DFT results

1. CoNi3Al4 [Im-3m, No. 229]: DFT (PBEsol) density 6.119 g cm⁻³, average nearest-neighbour interatomic distance 2.472 Å, lattice parameter a 5.709 Å, average distance from Ni to its 8 nearest neighbors 2.472 Å, average distance from Co to its 8 nearest neighbors 2.472 Å